Simulation summary

Calculations on the reaction MoF6 → MoF5* + F* at a full inhibitor layer of ethanol (bound by EtOH + OH* → C2H5O* + H2O; 5.4 per nm²), less one molecule per cell, on amorphous Al2O3 with 7.2 OH/nm² (1.11 nm² cell) with r²SCAN+rVV10 (remark: not checked against measurements; one patch of a glass that a learned potential made; the slab has a lower form) yield a ΔETS (vs. separated reactants) of 0.41 eV, an activation energy Ea referenced to the adsorbed state of 1.27 eV and a change in transition-state energy due to the inhibitor (inhibited − uninhibited, most favorable site on each) of 2.21 eV.

Calculations on an O atom (bonded to 2 In, 1 Ga and 1 Zn at 1.96 to 2.20 Å) in InGaZnO4 with an amorphous structure (defect-free, quenched sample 7) with r2SCAN (remark: such values missed their lab check; a learned potential made the glass) yield a ¹⁷O quadrupolar coupling constant C_Q of -3.20 MHz and an asymmetry ηQ of the quadrupole coupling tensor of 0.07.

Calculations on YAu2Si2 in I4/mmm (averaged over orientations, single crystal with fully diffuse surfaces) with r²SCAN + a Boltzmann size-effect model (remark: not checked against measurements; its bulk resistivity comes from a calculation that missed its lab check) yield a thin-film resistivity at 295 K and 5 nm thickness of 34.8 μΩ cm, a thin-film resistivity at 295 K and 10 nm thickness of 26.7 μΩ cm, a thin-film resistivity at 295 K and 20 nm thickness of 22.3 μΩ cm and a thin-film resistivity at 295 K and 50 nm thickness of 19.8 μΩ cm.

With RPBE on r²SCAN geometries, we obtain for amorphous Ta2N with one added Bi atom (relaxed from the largest voids, mean over sites) (remark: not checked against measurements; a learned potential made the glass; the glass settled further at some sites) an E_sol (ref. bulk Bi) of 1.16 eV.

With r2SCAN, we obtain for an interstitial H atom in Si (elemental silicon) (charge -1, C3v symmetry) (remark: may depend on the cell's size and k-points) a d(H–Si) at the defect of 1.685 Å and a total spin moment m_spin of 0 Bohr magnetons.

Calculations on the reaction Hf* + 4 F* → Hf vacancy + HfF4(g) at a top Hf atom (originally bonded to already come out onto the surface, 6.3 Å from its site, and has 6 F) on fluorinated m-HfO2(-111) with 18.3 F/nm² (in a rebuilt form of the surface, 1.31 nm² cell) with rev-vdW-DF2//r²SCAN+rVV10 (remark: not checked against measurements; the surface has many rebuilt forms, and lower ones may exist; the surface is metastable, as it has a lower form) yield a desorption energy (E_des) of the etch product of 2.25 eV.

Calculations on an O atom (bonded to 1 In, 1 Ga and 1 Zn; 3.77 Å from the defect) at an O vacancy holding two H (charge +2; as one H on metal and a hydroxyl; the missing O was bonded to 2 In and 1 Ga; nearest metals Ga at 1.8 Å, In at 2.2 Å, In at 2.4 Å, Ga at 3.4 Å and Zn at 3.5 Å) in amorphous oxide with a metal composition of In:Ga:Zn = 3:1:2 with HSE06 on r²SCAN geometries (remark: such values missed their lab check; a learned potential made the glass) yield a ¹⁷O quadrupolar coupling constant C_Q of 4.81 MHz.

Calculations on the fcc Cu(111)/Cu(111) interface with 3 × 10¹⁴ F atoms/cm² between the two sides (listed from the bottom up, close-packed rows parallel, the two leads aligned) with r²SCAN + Landauer transport (remark: this method missed its lab check on sharp joins of pure metals; an idealized interface) yield an AR of 0.250 fΩ m², an average reflection probability R of 21.8 % and a Landauer conductance divided by cross-sectional area of 0.8721 ×10¹⁵ S/m².

With r2SCAN, we obtain for interstitial H in a stack of monoclinic HfO2(010) between W(110) electrodes (2.0 Å from the electrode's outer plane at interface 1, 9.4×10¹³ per cm²) (remark: one site in one model) a number of electrons transferred from the defect to the electrode (Bader) of -0.42, a shortest bond length of the H atom, to W of 1.81 Å and a charge state of the H atom by Bader charge partitioning of -0.62 e.

Calculations on an O atom (bonded to 1 H at 0.97 Å, 2 Hf at 2.21 to 2.26 Å and 1 Zr at 2.39 Å; bonded to the added H; 3.2 Å into the orthorhombic Hf0.5Zr0.5O2 from the interface) at interstitial H (charge +1; 4.0 Å into the orthorhombic Hf0.5Zr0.5O2 from the interface) in a stack of o-phase Hf0.5Zr0.5O2(100) on an amorphous SiO2 layer with r²SCAN ΔSCF on HSE06 geometries (remark: atoms' shifts narrowly missed their lab check; one small model of the interface; the alloy is an ordered stand-in) yield a core-level O 1s binding-energy shift (relative to the mean line inside the orthorhombic Hf0.5Zr0.5O2 without the defect) of 2.22 eV.

With rev-vdW-DF2 on r²SCAN+rVV10 geometries, we obtain for single Sc atom on freestanding pristine monolayer 1H-WS2 (remark: not checked against measurements; assumes that the spin changes freely) a through-plane migration barrier across the sheet from the landing site of 3.99 eV.

With PBE0-D3(BJ), we obtain for the gas-phase reaction Zn(iBu)Cl → ZnHCl + Me2C=CH2 (remark: not checked against measurements) an enthalpy of activation, ΔH‡, at T = 298 K for one step of 193.1 kJ/mol and a one-step activation entropy at 298 K and 1 bar of -9 J/(mol K).

With PBE0-D3(BJ)/SMD//B3LYP-D4 with no outer waters, we obtain for the aqueous conversion of [GeCl(H2O)2]⁺ (trigonal pyramidal, singlet) to [GeCl(H2O)3]⁺ (seesaw, singlet) (balanced by liquid water) (remark: not checked against measurements) a standard Gibbs free energy change at 25 °C of 4.4 kJ/mol.

With LDA, we obtain for Ce-doped o-ZrO2 (Pca2₁) at 12.5% of the cation sites, with the dopants layered in successive adjacent cation planes perpendicular to b (stress-free, Zr28Ce4O64 cell, uniform polarization reversal with oxygen crossing the cation planes, through Pbcm) (remark: the same calculation in r2SCAN+rVV10 missed its lab check; real films switch at far lower fields) a forward-switching intrinsic Ec, from the steepest gradient of the energy–polarization path of 13.2 MV/cm and an ideal coercive field from the steepest point of the switching energy profile, backward of 13.2 MV/cm.

Calculations on substitutional Ti on the Zr site in m-zirconium oxide (charge 0) with r2SCAN yield an average net Bader charge of 3 zirconium atoms at a distance of 3.5 Å from the defect centre of 2.66 e, a Bader effective charge of an individual Zr atom at a distance of 3.6 Å from the defect center of 2.66 e, a Bader effective charge of an individual O atom at a distance of 3.7 Å from the defect center of -1.30 e, a Bader effective charge of an individual Zr atom at a distance of 3.8 Å from the defect center of 2.66 e, a Bader effective charge of an individual O atom at a distance of 4.4 Å from the defect center of -1.36 e and a Bader effective charge of an individual O atom at a distance of 5.4 Å from the defect center of -1.30 e.

With ωB97M-V//ωB97X-D3(BJ), we obtain for the gas-phase dissociation MoCp2H2⁻ → MoCp2H + H⁻ (remark: not checked against measurements; the ion is at best metastable) an E_diss at 0 K of 1.49 eV.